Relaxed structures from a DFT study of the gas-phase ligand exchange Ti(CH3)Cl3 + AlH(CH3)2 → TiH(CH3)Cl2 + Al(CH3)2Cl

They can include metastable forms and fragments. Learned potentials proposed many of the starting structures.

An intermediate (1 Al, 3 C, 3 Cl, 10 H and 1 Ti atoms, singlet), relaxed in ωB97X-D3(BJ):
18
pbc="F F F"
Ti 1.684 -0.891 0.37
C 2.528 0.722 -0.564
H 2.298 1.677 -0.069
H 2.282 0.776 -1.634
H 3.599 0.48 -0.436
Cl 2.542 -0.598 2.354
Cl -0.349 -2.066 1.034
Cl 2.536 -2.462 -0.884
Al -1.205 -0.183 0.143
C -1.758 1.03 1.558
H -2.708 0.703 2.014
H -1.916 2.055 1.18
H -1.008 1.083 2.364
C -2.095 -0.572 -1.54
H -3.08 -1.038 -1.369
H -2.268 0.344 -2.13
H -1.507 -1.266 -2.163
H 0.426 0.206 -0.23

The reactants' complex (1 Al, 3 C, 3 Cl, 10 H and 1 Ti atoms, singlet), relaxed in ωB97X-D3(BJ):
18
pbc="F F F"
Ti -1.858 -0.521 0.956
C -1.044 -0.253 -1.07
H -1.814 0.463 -1.397
H -1.312 -1.251 -1.449
H -0.156 0.031 -1.675
Cl -2.404 1.248 2.093
Cl -3.781 -1.076 -0.008
Cl -1.387 -2.318 2.085
Al 0.727 0.197 0.113
C 1.964 -1.284 -0.141
H 1.455 -2.26 -0.067
H 2.758 -1.275 0.624
H 2.465 -1.242 -1.123
C 1.085 2.101 -0.079
H 1.544 2.343 -1.053
H 0.163 2.7 0.014
H 1.781 2.456 0.699
H -0.185 -0.059 1.477
